Simulation summary

Q: What does the learned potential PET-MAD, at its own relaxed structure and not DFT's give for CaCuSbF (space group P4/nmm, no. 129)?
A: The V_0 (MLIP-relaxed structure) is 18.73 Å3/atom, the MLIP formation energy (MLIP-relaxed structures) is -1.845 eV per atom and the MLIP energy above competing phases (MLIP-relaxed structures) is 49 meV atom⁻¹.

Q: What does the learned potential PET-MAD, at its own relaxed structure and not DFT's give for La3YS (space group Pm-3m)?
A: The V_0 (MLIP-relaxed structure) is 35.50 Å3/atom, the MLIP formation energy (MLIP-relaxed structures) is -0.819 eV per atom and the MLIP energy above competing phases (MLIP-relaxed structures) is 169 meV atom⁻¹.

Q: What does the learned potential PET-OMATPES, at its own relaxed structure and not DFT's give for Re₂CoGaGe₄ (space group P1̄, no. 2)?
A: The V_0 (MLIP-relaxed structure) is 15.35 Å3/atom, the MLIP formation energy (MLIP-relaxed structures) is 0.043 eV per atom and the MLIP energy above competing phases (MLIP-relaxed structures) is 101 meV atom⁻¹.

Q: What does the learned potential PET-MAD, at its own relaxed structure and not DFT's give for Th₃RuRhAs₃ (space group P3m1, no. 156)?
A: The V_0 (MLIP-relaxed structure) is 23.99 Å3/atom, the MLIP formation energy (MLIP-relaxed structures) is -1.118 eV per atom and the MLIP energy above competing phases (MLIP-relaxed structures) is 159 meV atom⁻¹.

Q: What does the learned potential PET-MAD, at its own relaxed structure and not DFT's give for CaRh₂SnO₆ (space group C2/m, no. 12)?
A: The V_0 (MLIP-relaxed structure) is 13.30 Å3/atom, the MLIP formation energy (MLIP-relaxed structures) is -1.682 eV per atom and the MLIP energy above competing phases (MLIP-relaxed structures) is 41 meV atom⁻¹.

Task: estimate the the learned potential PET-MAD, at its own relaxed structure and not DFT's result for palladium dihydride (space group Pa3̄, no. 205).
Answer: V_0 (MLIP-relaxed structure) 7.55 Å3/atom, MLIP formation energy (MLIP-relaxed structures) 0.096 eV per atom and MLIP energy above competing phases (MLIP-relaxed structures) 152 meV atom⁻¹

Task: estimate the the learned potential PET-OMATPES, at its own relaxed structure and not DFT's result for Mn2Be3B (space group P63/mmc).
Answer: V_0 (MLIP-relaxed structure) 8.11 Å3/atom, MLIP formation energy (MLIP-relaxed structures) -0.273 eV per atom and MLIP energy above competing phases (MLIP-relaxed structures) 38 meV atom⁻¹

Task: estimate the the learned potential PET-MAD, at its own relaxed structure and not DFT's result for Th₂NPo (space group R3̄m, no. 166).
Answer: V_0 (MLIP-relaxed structure) 24.58 Å3/atom and MLIP formation energy (MLIP-relaxed structures) -1.233 eV per atom

Task: estimate the the learned potential PET-MAD, at its own relaxed structure and not DFT's result for Sc₂TcIn (space group P4/mmm, no. 123).
Answer: V_0 (MLIP-relaxed structure) 19.43 Å3/atom, MLIP formation energy (MLIP-relaxed structures) -0.441 eV per atom and MLIP energy above competing phases (MLIP-relaxed structures) 7 meV atom⁻¹

Q: What does the learned potential PET-MAD, at its own relaxed structure and not DFT's give for BaGa₂Br₄ (space group Pmmn, no. 59)?
A: The V_0 (MLIP-relaxed structure) is 32.83 Å3/atom, the MLIP formation energy (MLIP-relaxed structures) is -1.359 eV per atom and the MLIP energy above competing phases (MLIP-relaxed structures) is 104 meV atom⁻¹.

Task: estimate the the learned potential PET-MAD, at its own relaxed structure and not DFT's result for ScBe (space group Pm3̄m, no. 221).
Answer: V_0 (MLIP-relaxed structure) 16.07 Å3/atom, MLIP formation energy (MLIP-relaxed structures) -0.099 eV per atom and MLIP energy above competing phases (MLIP-relaxed structures) 31 meV atom⁻¹

Task: estimate the the learned potential PET-MAD, at its own relaxed structure and not DFT's result for Ac₃RhIr₂Sn₃ (space group P6̄2m, no. 189).
Answer: V_0 (MLIP-relaxed structure) 24.51 Å3/atom, MLIP formation energy (MLIP-relaxed structures) -0.739 eV per atom and MLIP energy above competing phases (MLIP-relaxed structures) 2 meV atom⁻¹

Task: estimate the the learned potential PET-MAD, at its own relaxed structure and not DFT's result for Zr₂NbIn (space group P4/mmm, no. 123).
Answer: V_0 (MLIP-relaxed structure) 21.52 Å3/atom, MLIP formation energy (MLIP-relaxed structures) -0.203 eV per atom and MLIP energy above competing phases (MLIP-relaxed structures) 59 meV atom⁻¹

Q: What does the learned potential PET-MAD, at its own relaxed structure and not DFT's give for ThBi2Te (space group Cmcm)?
A: The V_0 (MLIP-relaxed structure) is 32.84 Å3/atom, the MLIP formation energy (MLIP-relaxed structures) is -0.780 eV per atom and the MLIP energy above competing phases (MLIP-relaxed structures) is 49 meV atom⁻¹.

Q: What does the learned potential PET-MAD, at its own relaxed structure and not DFT's give for RuBP (space group C2/m, no. 12)?
A: The V_0 (MLIP-relaxed structure) is 12.87 Å3/atom, the MLIP formation energy (MLIP-relaxed structures) is -0.167 eV per atom and the MLIP energy above competing phases (MLIP-relaxed structures) is 363 meV atom⁻¹.

Q: What does the learned potential PET-MAD, at its own relaxed structure and not DFT's give for NaTiSb2 (space group P-6m2)?
A: The V_0 (MLIP-relaxed structure) is 25.57 Å3/atom, the MLIP formation energy (MLIP-relaxed structures) is -0.425 eV per atom and the MLIP energy above competing phases (MLIP-relaxed structures) is 89 meV atom⁻¹.

Q: What does the learned potential PET-OMATPES, at its own relaxed structure and not DFT's give for Co₂Be₂P (space group P3̄m1, no. 164)?
A: The V_0 (MLIP-relaxed structure) is 10.41 Å3/atom, the MLIP formation energy (MLIP-relaxed structures) is -0.139 eV per atom and the MLIP energy above competing phases (MLIP-relaxed structures) is 269 meV atom⁻¹.

Task: estimate the the learned potential PET-MAD, at its own relaxed structure and not DFT's result for Hg5Cd3Se4 (space group P3m1).
Answer: V_0 (MLIP-relaxed structure) 28.09 Å3/atom, MLIP formation energy (MLIP-relaxed structures) -0.382 eV per atom and MLIP energy above competing phases (MLIP-relaxed structures) 44 meV atom⁻¹

Q: What does the learned potential PET-MAD, at its own relaxed structure and not DFT's give for Mo₂B₂P (space group P3̄m1, no. 164)?
A: The V_0 (MLIP-relaxed structure) is 11.52 Å3/atom, the MLIP formation energy (MLIP-relaxed structures) is -0.331 eV per atom and the MLIP energy above competing phases (MLIP-relaxed structures) is 227 meV atom⁻¹.

Task: estimate the the learned potential PET-MAD, at its own relaxed structure and not DFT's result for AlSiS₄ (space group C2/m, no. 12).
Answer: V_0 (MLIP-relaxed structure) 25.23 Å3/atom, MLIP formation energy (MLIP-relaxed structures) -0.760 eV per atom and MLIP energy above competing phases (MLIP-relaxed structures) 138 meV atom⁻¹

Q: What does the learned potential PET-MAD, at its own relaxed structure and not DFT's give for BaAgH₂ (space group P4/mmm, no. 123)?
A: The V_0 (MLIP-relaxed structure) is 16.55 Å3/atom, the MLIP formation energy (MLIP-relaxed structures) is -0.318 eV per atom and the MLIP energy above competing phases (MLIP-relaxed structures) is 173 meV atom⁻¹.